compound  space group  case  functional  remark  result
wurtzite GaN  P63mc  As on N's site next to Cd on Ga's site, charge 0, spin 1/2, about Cs symmetry, nucleus: Ga with 3 N at 1.92 to 1.94 Å and 1 As at 2.27 Å, 2.27 Å from the atom with the most spin, mean of 2 alike  HSE06  the isotropic part lacks core polarization  isotropic ⁶⁹Ga hyperfine coupling a -47.7 MHz; axial ⁶⁹Ga hyperfine coupling b (A∥ = a + 2b) 2.42 MHz
gas-phase ligand exchange between NbH2F3 and SiH4 to form NbH3F2 and SiH3F  -  -  r²SCAN-D4//ωB97X-D3(BJ)  not checked against measurements  reaction enthalpy at 298 K 20.7 kJ/mol
nickel (Ni)  Fm-3m, No. 225  in tension along [100], other stresses relaxed  PBEsol  past the first instability in PBEsol  magnetic moment (per 1-atom cell, at 15% tensile strain) 0.63 μB; magnetic moment (per 1-atom cell, at 17.5% tensile strain) 0.61 μB; magnetic moment (per 1-atom cell, at 20% tensile strain) 0.59 μB; magnetic moment (per 1-atom cell, at 22.5% tensile strain) 0.58 μB; magnetic moment (per 1-atom cell, at 25% tensile strain) 0.58 μB; magnetic moment (per 1-atom cell, at 27.5% tensile strain) 0.57 μB
gas-phase abstraction Rh(EtCp)(chd) + H → Rh(cyclo[CH2CHCHCHCHCH])(EtCp) + H2  -  chd: 1,3-cyclohexadiene  ωB97M-V//ωB97X-D3(BJ)  this method missed its lab check on transition metals' reaction enthalpies  reaction enthalpy at 298 K -94.1 kJ/mol; Gibbs energy of reaction at 100 °C and 1 bar -104.4 kJ/mol; Gibbs energy of reaction at 200 °C and 1 bar -107.3 kJ/mol; Gibbs energy of reaction at 300 °C and 1 bar -110.2 kJ/mol; Gibbs energy of reaction at 400 °C and 1 bar -113.1 kJ/mol
amorphous In-Ga-Zn-O (In:Ga:Zn = 1:3:6)  -  O atom (bonded to 2 In, 1 Ga and 1 Zn at 2.04 to 2.24 Å), defect-free, quenched sample 6  LAK on r²SCAN geometries  such values missed their lab check; a learned potential made the glass  quadrupole coupling C_Q of ¹⁷O 2.38 MHz
interstitial H in amorphous In-Sn-Zn oxide (In:Sn:Zn = 4:1:1)  -  150-atom sample no. 5  DD-PBE0 + transition-state theory with r²SCAN prefactors  a learned potential made the glass; the activation energy is too high, to judge by measurements on In-Ga-Zn oxides  log10 of the defect's diffusivity in cm²/s (charge +1, at 100 °C) -17.9; log10 of the defect's diffusivity in cm²/s (charge +1, at 200 °C) -14.3; log10 of the defect's diffusivity in cm²/s (charge +1, at 300 °C) -12.1; log10 of the defect's diffusivity in cm²/s (charge +1, at 400 °C) -10.5
α-cristobalite SiO2(101) at a hydroxyl coverage of 4.9 nm⁻² (one OH per silanol Si)  -  reaction O-SiCl3* + H2 → O-SiHCl2* + HCl (co-reactant's ligand exchange; following O-H* + SiCl4 → O-SiCl3* + HCl; the grafted Si is bonded to one O of the surface), 1.63 nm² cell  transition-state theory on HSE06-D3(BJ)//r²SCAN+rVV10 with a ωB97M-V cluster correction  r2SCAN+rVV10 missed its lab check on barriers  log10 of the rate of crossing the barrier in s⁻¹ (from the gas at 1 Torr, per free site, 100 °C) -27.9; log10 of the rate of crossing the barrier in s⁻¹ (from the gas at 1 Torr, per free site, 200 °C) -21.1; log10 of the rate of crossing the barrier in s⁻¹ (from the gas at 1 Torr, per free site, 300 °C) -16.7; log10 of the rate of crossing the barrier in s⁻¹ (from the gas at 1 Torr, per free site, 400 °C) -13.6
silicon (Si)  -  complex formed by a Te substitutional and a Ga substitutional, in its lowest form at each charge  HSE06  -  relaxation volume (charge +1, Fermi level at the valence band top) 16.0 Å³; relaxation volume (charge +1, Fermi level at the conduction band bottom) 13.2 Å³; slope of the formation energy with tensile biaxial strain in the (001) plane (charge +1, Fermi level at the valence band top) -123 meV/%; slope of the formation energy with tensile strain under uniaxial stress along [110] (charge +1, Fermi level at the valence band top, minimum over orientations) -60 meV/%; slope of the formation energy with tensile strain under uniaxial stress along [110] (charge +1, Fermi level at the valence band top, maximum over orientations) -56 meV/%
amorphous form of Ga2O3  -  Ga atom (bonded to 5 O; 3.77 Å from the defect) at an O vacancy (charge 0; the missing O was bonded to 3 Ga; nearest metals Ga at 1.6 Å, Ga at 1.6 Å, Ga at 2.7 Å, Ga at 3.1 Å and Ga at 3.6 Å)  r²SCAN  such values missed their lab check; a learned potential made the glass; the sign means little, as η is near 1  quadrupole coupling C_Q of ⁷¹Ga -9.5 MHz; field-gradient asymmetry η 0.97
SiClI3(ads) → SiClI2(ads) + I(ads) on tetragonal MoSi2(110) (Mo/Si termination)  -  -  RPBE//rev-vdW-DF2  the barrier may be too low, as DFT didn't follow the whole path  activation barrier from the adsorbed reactant 0.29 eV; energy of the transition state relative to the gas-phase reactant -1.14 eV
elementary step *O2 → 2 *O on Rh(211) in the presence of 1.7 adsorbed EtCp per nm²  -  1.78 nm² cell  harmonic transition-state theory on rev-vdW-DF2  this method missed its lab check on clean surfaces' barriers  log10 of the backward rate constant in s⁻¹ (300 °C, per site at unit coverages) -11.3
regular O atom (as a self-trapping site) near the interface of amorphous HfO2 on amorphous In3GaZn2O8  -  1.3 Å into the amorphous In3GaZn2O8 from interface 1, at a site bonded to 1 Hf + 2 In  HSE06  one site in one model; a metastable level; the glass itself may hold the carrier; this method missed its lab check; includes rebonding  mass-weighted displacement ΔQ between the charge states (+2/+1) 4.9 amu^½ Å